Calculated properties

hcp Ru(101̄0) with 4.3 × 10¹⁴ Cl atoms/cm², randomly deposited and annealed (mean of 2 samples, cut with its top layer 0.78 Å above the next, 92 Å² surface cell) was studied in LAK + Boltzmann transport (remark: the same calculation in r2SCAN missed its lab check), where its diffuse scattering fraction 1 - p (0 for specular scattering) equals 0.730, its thickness-normalized surface resistivity contribution, Δρ·t per surface, thick film, current-direction average equals 4.93 μΩ cm nm, its dρ/d(1/t) per surface in the thick-film limit, J ∥ [12̄10] equals 6.32 μΩ cm nm and its dρ/d(1/t) per surface in the thick-film limit, J ∥ [0001] equals 3.54 μΩ cm nm.
Within ωB97M-V//ωB97X-D3(BJ), the gas-phase ion-pair formation e⁻ + MoCpBr → MoCp⁺ + Br⁻ + e⁻ (remark: not checked against measurements) is found to have a thermochemical threshold at 0 K of 7.13 eV.
hcp Pb (space group P63/mmc) (r2SCAN structure) was studied in PBEsol + Boltzmann transport with a constant mean free path (remark: not checked against measurements), where its orbital MR (B ⊥ I, Bλ = 100 T nm, three-axis average) equals 1.4 %, its orbital MR (B ⊥ I, Bλ = 1000 T nm, three-axis average) equals 28 %, its orbital Δρ∥/ρ0 averaged over three axes at Bℓ = 100 T·nm equals 0.77 % and its orbital Δρ∥/ρ0 averaged over three axes at Bℓ = 1000 T·nm equals 13 %.
Within transition-state theory on rev-vdW-DF2//r²SCAN+rVV10, tricarbonyl(trimethylenemethane)ruthenium adsorbed on a full inhibitor layer of bis(dimethylamino)dimethylsilane (bound by SiMe2(NMe2)2 → SiC4H12N* + C2H6N*; 1.1 per nm²) on bare TiN(100) surface (1.78 nm² cell) (remark: not checked against measurements; its electronic state is in doubt; with estimated vibrations) is found to have an Arrhenius E_des for intact molecular desorption at 250 °C of 0.57 eV, a common logarithm of k_des in s⁻¹ for the molecularly adsorbed species leaving intact at 150 °C of 10.7, a common logarithm of k_des in s⁻¹ for the molecularly adsorbed species leaving intact at 250 °C of 12.0 and a common logarithm of k_des in s⁻¹ for the molecularly adsorbed species leaving intact at 350 °C of 12.9.
Within HSE06 ΔSCF on r²SCAN+rVV10 geometries, a C atom (bonded to 2 H, C and Ga; one of 3 alike) of intact adsorbed GaEt3 on amorphous Al2O3 with 7.2 OH per nm² (coverage 0.90 per nm²) (remark: not checked against measurements; one small patch, and a learned potential made the glass; the surface is metastable, as it has a lower form) is found to have a core-level C 1s binding-energy shift (relative to C bonded to 2 H, C and Ga in gaseous GaEt3) of -1.15 eV.
Within transition-state theory on r²SCAN+rVV10, the reaction O-H* + MoOCl4 → O-MoOCl3* + HCl on amorphous Si₂N₂O (1.7 NH₂/nm², 3.4 OH/nm², 3.4 NH/nm²) (1.18 nm² cell, gas at 10 Pa) (remark: not checked against measurements; its edge-sharing tetrahedra may be unusually reactive; one patch of a glass that a learned potential made; the adsorbed by-product has given its proton to another atom; the slab has a lower form) is found to have an Ea for desorption of the gaseous product (Arrhenius, 250 °C) of 0.55 eV, a log₁₀ of the Arrhenius prefactor for desorption of the gaseous reaction product, in s⁻¹, at 250 °C of 16.6 and a log10 of the rate coefficient for desorption of the gaseous product in s⁻¹ at 250 °C of 11.3.
the gas-phase silylation Mo(CH2CHCH2)Cp(CO)2 + Si2H6 → Mo(SiH3)Cp(CO)2 + SiH3CH2CHCH2 was studied in PBE0-D3(BJ)//ωB97X-D3(BJ) (remark: not checked against measurements), where its Δ‡H at 298 K (singlet PES, referenced to separated reactants) equals 177.8 kJ/mol.
Within PBEsol ΔSCF on r²SCAN+rVV10 geometries, a Ru atom (in C14H17Ru; bonded to 10 C) of the adsorbed product of the step Ru(EtCp)2 → C14H17Ru* + H* (Ru(EtCp)2 dissociates at a C-H bond of an ethyl's CH3) on bare Ir(111) (coverage 0.98 per nm²) (remark: its lab check passed, but had no case like this; its calibration, in a metal, may not carry over; the product may have lower forms; a charge-transfer final state, so the main line may lie higher; less sure for a transition metal in a compound) is found to have a Ru 3d5/2 core-electron binding energy (CEBE) from EF on a scale anchored to one measured line of 280.05 eV.
Within ωB97X-D3(BJ), gaseous RuBr2⁺ (quartet, cation of: ruthenium dibromide) (remark: a ground state's spin is unsure) is found to have a harm. freq. (mode 1/3, ascending) of 79 cm^-1, a harm. freq. (mode 2/3, ascending) of 337 cm^-1 and a harm. freq. (mode 3/3, ascending) of 362 cm^-1.
Within optB88-vdW//r²SCAN+rVV10, RuO4 adsorbed on a full inhibitor layer of acetic acid (bound by AcOH + OH* → C2H3O2* + H2O; 3.4 per nm²), less one molecule per cell, on a-SiO₂ slab with 4.1 surface OH per nm² (1.45 nm² cell) (remark: not checked against measurements; one patch of a glass that a learned potential made; the slab has a lower form) is found to have an adsorption energy for molecular (undissociated) adsorption, negative if favourable of -0.56 eV.
gaseous Al(tBu)Cl2 (name: (tert-butyl)dichloroaluminium) was studied in binary-encounter-Bethe (BEB) theory on Hartree-Fock orbitals with an ωB97M-V threshold (remark: not checked against measurements), where its electron-impact TICS at 10 eV equals 0.0565 Å², its electron-impact TICS at 12 eV equals 0.370 Å², its electron-impact TICS at 15 eV equals 1.95 Å², its electron-impact TICS at 20 eV equals 6.48 Å², its electron-impact TICS at 30 eV equals 12.9 Å² and its electron-impact TICS at 50 eV equals 18.1 Å².
Within r²SCAN+rVV10, hexafluoroacetylacetone (enol) adsorbed on amorphous InGaZnO4 with 6.9 OH per nm² (coverage 0.86 per nm², intact) (remark: not checked against measurements; one small patch, and a learned potential made the glass; the surface is metastable, as it has a lower form; at best metastable, as a reacted form is lower in r2SCAN+rVV10; a bond of the surface opens) is found to have an energy of adsorption, negative when adsorption is favorable of -1.36 eV.